Calculated properties

clean Si(001)-2×1 with +1.5% in-plane biaxial strain, reaction GeH4(g) → GeH3* + H* (dissociative adsorption) at the two atoms of one dimer (bare Si and bare Si), cell cross-section 2.44 nm² parallel to the surface
functional: transition-state theory on rev-vdW-DF2//r2SCAN+rVV10
remark: r2SCAN+rVV10 missed its lab check on barriers
base-10 logarithm of the per-site rate (s⁻¹, per free site) of barrier crossing from the gas at 1 Torr and 400 °C: 3.1
base-10 logarithm of the per-site rate (s⁻¹, per free site) of barrier crossing from the gas at 1 Torr and 600 °C: 3.1
base-10 logarithm of the per-site rate (s⁻¹, per free site) of barrier crossing from the gas at 1 Torr and 800 °C: 3.1
base-10 logarithm of the per-site rate (s⁻¹, per free site) of barrier crossing from the gas at 1 Torr and 1000 °C: 3.2
log10[k(400 °C)/s⁻¹], starting from the adsorbed state: 9.8
log10[k(600 °C)/s⁻¹], starting from the adsorbed state: 10.4

hydroxylated α-cristobalite SiO2(101) with 4.9 single silanols per nm², reaction O-AlEt2* + H2O → O-AlEt(OH)* + C2H6 (co-reactant's ligand exchange; following O-H* + AlEt3 → O-AlEt2* + C2H6; the grafted Al is bonded to one O and one OH of the surface), cell cross-section 1.63 nm² parallel to the surface
functional: transition-state theory on ωB97M-V//r2SCAN+rVV10 with a CCSD(T) cluster correction
remark: r2SCAN+rVV10 missed its lab check on barriers
base-10 logarithm of the per-site rate (s⁻¹, per free site) of barrier crossing from the gas at 1 Torr and 200 °C: 1.8
base-10 logarithm of the per-site rate (s⁻¹, per free site) of barrier crossing from the gas at 1 Torr and 300 °C: 1.7
base-10 logarithm of the per-site rate (s⁻¹, per free site) of barrier crossing from the gas at 1 Torr and 400 °C: 1.7
log10[k(100 °C)/s⁻¹], starting from the adsorbed state: 1.0
log10[k(200 °C)/s⁻¹], starting from the adsorbed state: 3.3
log10[k(300 °C)/s⁻¹], starting from the adsorbed state: 4.8

Si0.5Ge0.5(100)-(2×1), with one H on each dimer atom, etch step (*Si)GeF3 + HF(g) → *SiH + GeF4(g) (HF breaking the last Ge-Si back bond; once the site has reacted with 2 HF), at a site where one Ge atom starts bonded to F at 1.72, F at 1.74, F at 1.74, Si at 2.39 Å, 1.22 nm² cell
functional: transition-state theory on RPBE//r2SCAN+rVV10
remark: r2SCAN+rVV10 missed its lab check on barriers; a lower path may exist; one random arrangement of the alloy
log10 of the rate per empty site in s⁻¹ for gas-phase reactant at 1 Torr crossing the barrier at 25 °C: -29.1
log10 of the rate per empty site in s⁻¹ for gas-phase reactant at 1 Torr crossing the barrier at 250 °C: -15.5
log10 of the rate per empty site in s⁻¹ for gas-phase reactant at 1 Torr crossing the barrier at 600 °C: -8.2

clean GaN (10-10), reaction C3H8(g) → CH(CH3)2* + H* (dissociative adsorption; CH(CH3)2 goes to the Ga atom and H to the N atom) at two bonded surface atoms (bare Ga and bare N), cell cross-section 1.32 nm² parallel to the surface
functional: transition-state theory on RPBE//r2SCAN+rVV10
remark: r2SCAN+rVV10 missed its lab check on barriers
base-10 logarithm of the per-site rate (s⁻¹, per free site) of barrier crossing from the gas at 1 Torr and 700 °C: -5.6
base-10 logarithm of the per-site rate (s⁻¹, per free site) of barrier crossing from the gas at 1 Torr and 900 °C: -4.2
base-10 logarithm of the per-site rate (s⁻¹, per free site) of barrier crossing from the gas at 1 Torr and 1100 °C: -3.2

amorphous HfO2 with 6.7 F per nm², ligand transfer F* + TiCl4 → Cl* + TiFCl3, which hands Cl to a top Hf atom (originally bonded to 5 F and 1 O), 1.19 nm² cell
functional: transition-state theory on r2SCAN+rVV10
remark: this method missed its lab check on barriers; a higher saddle may lie on the way; a lower path may exist; much of the barrier may be the way back from a partly reacted state; one patch of a glass that a learned potential made; the barrier may be largely the molecule's release from another site; the products lie above the transition state; the surface is metastable, as it has a lower form
log10 of the rate per empty site in s⁻¹ for gas-phase reactant at 1 Torr crossing the barrier at 250 °C: 4.1
log10 of the rate per empty site in s⁻¹ for gas-phase reactant at 1 Torr crossing the barrier at 350 °C: 3.7

a-InGaZnO4 surface, no adsorbates, etch step CH3Cl(g) → CH3 (on 1 O) + Cl (on 2 Zn) (CH3Cl breaking its C-Cl bond), simulation cell with a 1.16 nm² cross-section parallel to the surface
functional: transition-state theory on HSE06-D3(BJ)//r2SCAN+rVV10
remark: not checked against measurements; one patch of a glass that a learned potential made
log10 of the rate per empty site in s⁻¹ for gas-phase reactant at 1 Torr crossing the barrier at 250 °C: 4.2
log10 of the rate per empty site in s⁻¹ for gas-phase reactant at 1 Torr crossing the barrier at 600 °C: 3.5
log10 of the kinetic constant in s⁻¹ for the adsorbed molecule passing over the barrier at 25 °C: 0.5
log10 of the kinetic constant in s⁻¹ for the adsorbed molecule passing over the barrier at 250 °C: 5.5
log10 of the kinetic constant in s⁻¹ for the adsorbed molecule passing over the barrier at 600 °C: 8.2

Cl/Ge(001)-(2×1), reaction GeH2(g) + Cl* → GeH2Cl* (insertion in a surface bond) at a surface Ge atom, cell cross-section 2.56 nm² parallel to the surface
functional: transition-state theory on ωB97M-V//r2SCAN+rVV10
remark: not checked against measurements; a barrierless path may exist; a lower path may exist
base-10 logarithm of the per-site rate (s⁻¹, per free site) of barrier crossing from the gas at 1 Torr and 300 °C: 4.7
base-10 logarithm of the per-site rate (s⁻¹, per free site) of barrier crossing from the gas at 1 Torr and 400 °C: 4.2
base-10 logarithm of the per-site rate (s⁻¹, per free site) of barrier crossing from the gas at 1 Torr and 500 °C: 3.9

4H-polytype SiC(11-20) otherwise covered by H, reaction H2(g) + Cl* → H* + HCl(g) (exchange with a surface group; the two bonds swap partners) at a surface Si atom, neighbouring C site occupied by H, cell area 1.07 nm²
functional: transition-state theory on ωB97M-V//r2SCAN+rVV10 with a CCSD(T) cluster correction
remark: not checked against measurements
base-10 logarithm of the per-site rate (s⁻¹, per free site) of barrier crossing from the gas at 1 Torr and 1100 °C: -5.0
base-10 logarithm of the per-site rate (s⁻¹, per free site) of barrier crossing from the gas at 1 Torr and 1350 °C: -3.5
base-10 logarithm of the per-site rate (s⁻¹, per free site) of barrier crossing from the gas at 1 Torr and 1600 °C: -2.4

β-Si3N4(0001) (NH2: 6.0 nm⁻², NH: 6.0 nm⁻²), etch step (*N)2(*NH)SiF + HF(g) → (*N)2SiF2···*NH2 (HF adding across the Si-N back bond (to *NH); biaxially strained by +2%), computational cell spanning 1.56 nm² in the surface plane
functional: transition-state theory on rev-vdW-DF2//r2SCAN+rVV10
remark: r2SCAN+rVV10 missed its lab check on barriers
log10 reaction rate (s⁻¹ per free site, from gas, 1 Torr, 25 °C): -7.8
log10 reaction rate (s⁻¹ per free site, from gas, 1 Torr, 250 °C): -3.5
log10 reaction rate (s⁻¹ per free site, from gas, 1 Torr, 600 °C): -1.2
log base 10 of the per-second reaction rate constant of the adsorbed species at 25 °C: -5.6
log base 10 of the per-second reaction rate constant of the adsorbed species at 250 °C: 1.7
log base 10 of the per-second reaction rate constant of the adsorbed species at 600 °C: 5.5

N-adatom 2×2 surface of AlN(0001), covered with H, reaction SiH4(g) + H* → SiH3* + H2(g) (exchange with a surface group; the molecule's H atom bonds to the surface group's H atom, and the rest of the molecule stays on the surface) at a surface N adatom, cell cross-section 1.00 nm² parallel to the surface
functional: transition-state theory on rev-vdW-DF2//r2SCAN+rVV10
remark: not checked against measurements
base-10 logarithm of the per-site rate (s⁻¹, per free site) of barrier crossing from the gas at 1 Torr and 1100 °C: -5.6
base-10 logarithm of the per-site rate (s⁻¹, per free site) of barrier crossing from the gas at 1 Torr and 1350 °C: -4.2
base-10 logarithm of the per-site rate (s⁻¹, per free site) of barrier crossing from the gas at 1 Torr and 1600 °C: -3.1

clean Cu(111) slab, etch step SF6(g) → F (on 2 Cu) + F (on 3 Cu) + SF4 (on 1 Cu), where the SF4 is held only through its F, with no bond from its S to the surface (SF6 breaking its S-F bond), simulation cell with a 0.88 nm² cross-section parallel to the surface
functional: transition-state theory on RPBE//r2SCAN+rVV10
remark: not checked against measurements; a structure isn't fully relaxed
log10 of the rate per empty site in s⁻¹ for gas-phase reactant at 1 Torr crossing the barrier at 25 °C: -7.9
log10 of the rate per empty site in s⁻¹ for gas-phase reactant at 1 Torr crossing the barrier at 250 °C: -2.6
log10 of the rate per empty site in s⁻¹ for gas-phase reactant at 1 Torr crossing the barrier at 600 °C: 0.5

TiN(111), with a full layer of NH in the places of the next N, etch step *Ti + *NH2 + HF(g) → *Ti-F + NH3(g) (HF turning NH2 into NH3; once the site has reacted with 1 HF), simulation cell with a 0.93 nm² cross-section parallel to the surface
functional: transition-state theory on rev-vdW-DF2//r2SCAN+rVV10
remark: not checked against measurements; the products lie above the transition state
log10 of the rate per empty site in s⁻¹ for gas-phase reactant at 1 Torr crossing the barrier at 25 °C: 4.2
log10 of the rate per empty site in s⁻¹ for gas-phase reactant at 1 Torr crossing the barrier at 250 °C: 3.4
log10 of the rate per empty site in s⁻¹ for gas-phase reactant at 1 Torr crossing the barrier at 600 °C: 3.0
log10 of the kinetic constant in s⁻¹ for the adsorbed molecule passing over the barrier at 25 °C: 6.7
log10 of the kinetic constant in s⁻¹ for the adsorbed molecule passing over the barrier at 250 °C: 8.9
log10 of the kinetic constant in s⁻¹ for the adsorbed molecule passing over the barrier at 600 °C: 10.0

bare SrO-terminated tetragonal SrTiO3(001), etch step CF3I(g) → CF3 (on 1 O and 2 Sr) + I (on 2 Sr) (CF3I breaking its C-I bond), simulation cell with a 1.21 nm² cross-section parallel to the surface
functional: transition-state theory on rev-vdW-DF2//r2SCAN+rVV10
remark: not checked against measurements
log10 of the rate per empty site in s⁻¹ for gas-phase reactant at 1 Torr crossing the barrier at 250 °C: -6.0
log10 of the rate per empty site in s⁻¹ for gas-phase reactant at 1 Torr crossing the barrier at 600 °C: -2.7
log10 of the kinetic constant in s⁻¹ for the adsorbed molecule passing over the barrier at 25 °C: -14.5
log10 of the kinetic constant in s⁻¹ for the adsorbed molecule passing over the barrier at 250 °C: -2.8
log10 of the kinetic constant in s⁻¹ for the adsorbed molecule passing over the barrier at 600 °C: 3.5

amorphous Al2O3 with 7.2 F per nm², ligand transfer F* + HCl → Cl* + HF, which hands Cl to a top Al atom (originally bonded to 2 O and 2 F), 1.11 nm² cell
functional: transition-state theory on rev-vdW-DF2//r2SCAN+rVV10
remark: r2SCAN+rVV10 missed its lab check on barriers; a lower path may exist; one patch of a glass that a learned potential made; the barrier may be largely the molecule's release from another site; the products lie above the transition state; the surface is metastable, as it has a lower form
log10 of the rate per empty site in s⁻¹ for gas-phase reactant at 1 Torr crossing the barrier at 150 °C: 0.4
log10 of the rate per empty site in s⁻¹ for gas-phase reactant at 1 Torr crossing the barrier at 250 °C: 0.8
log10 of the rate per empty site in s⁻¹ for gas-phase reactant at 1 Torr crossing the barrier at 350 °C: 1.1
log10 of the kinetic constant in s⁻¹ for the adsorbed molecule passing over the barrier at 150 °C: 4.6
log10 of the kinetic constant in s⁻¹ for the adsorbed molecule passing over the barrier at 250 °C: 6.0
log10 of the kinetic constant in s⁻¹ for the adsorbed molecule passing over the barrier at 350 °C: 7.0

H-terminated InP(001)-(2×2), reaction Al(CH3)3(g) + H* → Al(CH3)2* + CH4(g) (exchange with a surface group; the molecule's C atom bonds to the surface group's H atom, and the rest of the molecule stays on the surface) at a surface P atom, one H atom per surface dimer, 1.39 nm² supercell
functional: transition-state theory on rev-vdW-DF2//r2SCAN+rVV10
remark: not checked against measurements
base-10 logarithm of the per-site rate (s⁻¹, per free site) of barrier crossing from the gas at 1 Torr and 400 °C: 1.1
base-10 logarithm of the per-site rate (s⁻¹, per free site) of barrier crossing from the gas at 1 Torr and 550 °C: 1.0
base-10 logarithm of the per-site rate (s⁻¹, per free site) of barrier crossing from the gas at 1 Torr and 700 °C: 0.9
log10[k(400 °C)/s⁻¹], starting from the adsorbed state: 6.8
log10[k(550 °C)/s⁻¹], starting from the adsorbed state: 7.9
log10[k(700 °C)/s⁻¹], starting from the adsorbed state: 8.6

fluorinated bixbyite In2O3(111) with 3.4 F/nm², ligand transfer F* + SiHCl(CH3)2 → Cl* + SiHF(CH3)2, which hands Cl to a top In atom (originally bonded to 3 O and 3 F), simulation cell with a 1.78 nm² cross-section parallel to the surface
functional: transition-state theory on RPBE//r2SCAN+rVV10
remark: r2SCAN+rVV10 missed its lab check on barriers
log10 of the rate per empty site in s⁻¹ for gas-phase reactant at 1 Torr crossing the barrier at 150 °C: -17.2
log10 of the rate per empty site in s⁻¹ for gas-phase reactant at 1 Torr crossing the barrier at 250 °C: -13.8
log10 of the rate per empty site in s⁻¹ for gas-phase reactant at 1 Torr crossing the barrier at 350 °C: -11.4

ZnO(10-10) (wurtzite, P6_3mc, clean surface), etch step CHF3(g) → CHF2 (on 1 O) + F (on 2 Zn) (CHF3 breaking its C-F bond), computational cell spanning 1.34 nm² in the surface plane
functional: transition-state theory on rev-vdW-DF2//r2SCAN+rVV10
remark: not checked against measurements; a lower path may exist
log10 reaction rate (s⁻¹ per free site, from gas, 1 Torr, 25 °C): -24.0
log10 reaction rate (s⁻¹ per free site, from gas, 1 Torr, 250 °C): -12.8
log10 reaction rate (s⁻¹ per free site, from gas, 1 Torr, 600 °C): -6.6
log base 10 of the per-second reaction rate constant of the adsorbed species at 25 °C: -19.8
log base 10 of the per-second reaction rate constant of the adsorbed species at 250 °C: -5.9
log base 10 of the per-second reaction rate constant of the adsorbed species at 600 °C: 1.5